compound, space group, system, theory, remark, result
orthorhombic Al2 Ge1 O5, Cmcm, -, DFT (r2SCAN), -, volume 9.9 Å³ per atom
triclinic Ta3Si (tantalum silicide), P1, "Nb dopant on a Ta site (Nb_{Ta}) (4-fold site), 1 in every 24 substituted", BEEF-vdW, doubtful: it includes the strain energy of another functional's geometry, substitution energy -0.06 eV
cubic VCrRuGa intermetallic, F-43m, "(110)-oriented surface, 8.4 Å thick film", DFT (PBEsol), doubtful, work function 4.66 eV
In2PSb, I-42d, -, PET-OMAD-S (machine-learned potential), -, formation energy -0.12 eV per atom
La2PdCuGe2, P-6m2, "neutral Pd interstitial, 24-atom cell, from the pure elements", DFT (PBEsol), -, formation energy 0.36 eV
KCuTe (potassium copper telluride), -, "(11-20) slab, approximately 11 Å thick, indexed in the ordered unit cell, with Na on the outermost K sites", DFT (r2SCAN), -, ionization energy 4.55 eV
W6Ag, C2/m, "(110) surface, 8.1 Å film", hybrid DFT (HSE06), -, calculated band gap 0.00 eV
monoclinic Al2 Cu1 Ga1 Hf3 Rh2, Cm, "neutral Rh vacancy (V_{Rh}), supercell size: 27 atoms", DFT (r2SCAN), -, mean outward shift of the defect site's first shell of neighbours -0.029 Å; largest shift of a host atom 0.084 Å
tetragonal As1 F5 Fr2 O1, I4mm, "(100)-oriented surface, 12.7 Å thick film", DFT-LDA, -, ionization energy 6.01 eV
tetragonal Mg2ZrO4 (magnesium zirconium oxide), I4_1/amd, "Au dopant on a Mg site (Au_{Mg}), 1 in every 8 substituted", DFT (r2SCAN), -, net spin moment of the cell 1 μB; largest spin moment on one atom 0.525 μB
monoclinic Ca6 Se1 Te5, C2/m, "(010)-oriented surface, 19.8 Å thick film", HISS, -, electron affinity 2.65 eV
hexagonal TiFe6Sn6 intermetallic, P6/mmm, -, mBEEF, not the ground state, density of states within about 0.4 eV of the Fermi level 0.468 states/eV per atom; spin polarisation near the Fermi level -25.46 %; largest spin moment on one atom 2.578 μB